{"formula": "gas-phase reaction AlI3 + H2O → AlI2(OH) + HI", "xc": "r²SCAN-D4//PBE0-D3(BJ)", "remark": "not checked against measurements", "reaction enthalpy change, ΔH_rxn (298 K) [kJ mol⁻¹]": 5.9}